At the r²SCAN+rVV10 level, Bi3O4F2 (P42/mnm) shows a plasma frequency along the a axis of 1.84 eV, a plasma frequency along the b axis of 1.84 eV, an intraband plasma frequency for c-axis polarisation of 1.38 eV and a largest principal plasma frequency of 1.84 eV.
According to r²SCAN+rVV10, ZnHgAs4 (P41) has a bulk modulus B_0 of 58 GPa.
At the r²SCAN+rVV10 level, the (0001) TlSb2O6 surface (P-31m) shows a surface energy γ of 0.13 J/m2.
According to DFT-r2SCAN, the (11-20) surface of KGa5SnP6 (P3m1) has an ionization energy of 3.93 eV.